Within r2SCAN, CaAuSb in P63/mmc is found to have a Sb quadrupolar coupling constant C<sub>Q</sub> (absolute value) of 286 MHz and a Sb NQR frequency ν<sub>NQR</sub> (highest line) of 85.9 MHz.